2H-CuAlO2 (No. 194), -1% biaxial strain in the (11-20) plane
functional: DFT-PBEsol
computed band gap: 2.00 eV

LiClF (I4/mmm)
functional: hybrid DFT (HSE06)
formation energy from the elements: -1.84 eV/atom

TaW2Mo2C5 (No. 156)
functional: DFT-PBEsol
DOS near EF (about ±0.2 eV): 0.279 states/eV per atom
shear modulus (VRH average): 240.1 GPa
modulus of elasticity (Hill average): 592.5 GPa
C11: 638.6 GPa
C12: 241.3 GPa
C13: 175.5 GPa

SrZnNiSi2N (No. 22)
functional: PET-OMat-S (machine-learned potential)
mean atomic volume: 15.9 Å³ per atom